| compound | space group | case | functional | remark | result |
|---|---|---|---|---|---|
| monoclinic ThCaRb2Se4 | No. 10 | Gd_Th, on 1 of 4 sublattice sites | mBEEF | doubtful | cell spin magnetic moment 6.299 Bohr magnetons; largest atomic spin magnetic moment 6.845 Bohr magnetons |
| monoclinic CaSrBa2Se4 | No. 10 | neutral v_Se (next to 3 Ba, 1 Ca and 2 Sr), 32-atom supercell | HSE06 | doubtful: the moment doesn't fit the electron count, so bands are partly filled on this k-mesh | theoretical maximum gap around the Fermi energy 1.871 eV; theoretical highest occupied to lowest unoccupied eigenvalue gap 0.000 eV; cell spin magnetic moment 1 Bohr magnetons; largest atomic spin magnetic moment 0.014 Bohr magnetons |
| tetragonal Mo7Ti | No. 123 | neutral v_Ti, 32-atom supercell | r2SCAN | - | near-Fermi-level density of states (DOS, window half-width ≈ 0.4 eV) 0.645 states/eV per atom |
| cubic Sr4Ba4Si3Ge | No. 215 | - | HSE06 | - | theoretical E_g 0.6 eV |
| monoclinic ordered In0.6Al0.4P | No. 5 | - | PBEsol | - | E_f -0.4 eV/atom |
| Rb2CaZn2Se4 | C2/m | neutral Zn interstitial, 36-atom cell, from the pure elements | PBEsol | - | energy of formation 1.9 eV |
| orthorhombic In2AuYb | No. 63 | (0 0 1)-oriented surface, slab thickness = 7.5 Å | r2SCAN | doubtful | near-Fermi-level density of states (DOS, window half-width ≈ 0.2 eV) 0.508 states/eV per atom |
| orthorhombic AlAu | No. 62 | - | PBEsol | - | near-Fermi-level density of states (DOS, window half-width ≈ 0.4 eV) 0.248 states/eV per atom |
| monoclinic Sn2ZnSr | No. 11 | (0 1 0)-oriented surface, slab thickness = 6.8 Å | BEEF-vdW | doubtful: it includes the strain energy of another functional's geometry | specific surface energy 0.5 J m-2 |
| rhombohedral Sb10Se3 | No. 166 | neutral v_Sb (site 3 of 5), 52-atom supercell | r2SCAN+D3(BJ) | - | near-Fermi-level density of states (DOS, window half-width ≈ 0.4 eV) 0.214 states/eV per atom |
| trigonal VMo2WTe8 | No. 156 | - | LDA | doubtful: the moment doesn't fit the electron count, so bands are partly filled on this k-mesh | theoretical highest occupied to lowest unoccupied eigenvalue gap 0.000 eV |
| tetragonal Ru3NbGe2 | No. 123 | - | optB88-vdW | doubtful: it includes the strain energy of another functional's geometry | E_f -0.1 eV/atom |
| monoclinic In2Sb2SeS | No. 6 | - | TPSSh | doubtful: it includes the strain energy of another functional's geometry | InSbSe–InSbS mixing energy (Pm endmembers as reference) -1.865 meV atom⁻¹ |
| monoclinic SnHgCu2Se2Te2 | No. 5 | S_Se, on 1 of 8 sublattice sites | r2SCAN | - | near-Fermi-level density of states (DOS, window half-width ≈ 0.4 eV) 0.127 states/eV per atom |
| orthorhombic Ag3Yb5 | No. 69 | neutral v_Yb (site 3 of 3), 32-atom supercell | r2SCAN | - | near-Fermi-level density of states (DOS, window half-width ≈ 0.4 eV) 0.556 states/eV per atom |
| cubic Cs3SO4F | No. 215 | neutral H_i, 36-atom supercell, referenced to the pure elements | HSE06 | doubtful: it includes the strain energy of another functional's geometry | energy of formation 2.6 eV |
| monoclinic Nb2Ti2CN3 | No. 12 | - | PBEsol | - | near-Fermi-level density of states (DOS, window half-width ≈ 0.4 eV) 0.365 states/eV per atom |
| yuanjiangite (SnAu) | - | Si_Au, on 1 of 16 sublattice sites | HSE12s | - | near-Fermi-level density of states (DOS, window half-width ≈ 0.4 eV) 0.318 states/eV per atom |
| monoclinic Sc5YSiSe3S2 | No. 8 | - | PBEsol | - | mean atomic volume 19 Å3/atom |
| tetragonal InPdTi2 | No. 123 | Ag_Pd, on 1 of 8 sublattice sites | r2SCAN+rVV10 | - | near-Fermi-level density of states (DOS, window half-width ≈ 0.4 eV) 1.098 states/eV per atom |
| tetragonal NbTiSc2Ge2 | No. 115 | - | MS1 | - | theoretical E_g 0.0 eV |
| Ca6Mg3Cu10Au2Ga9 | C222 | close pair | r2SCAN | - | a 5.959 Å; b-axis length 17.86 Å; unit cell dimension c 10.44 Å; shortest Au···Au pair distance d_min 2.980 Å |
| trigonal Mg2BaP2O8 | No. 147 | (10-11)-oriented surface, slab thickness = 4.0 Å | HSE06 | - | theoretical minimum direct band gap 5.740 eV |
| HfTaSi | I4/mmm | - | PBEsol | - | mean atomic volume 17 Å3/atom |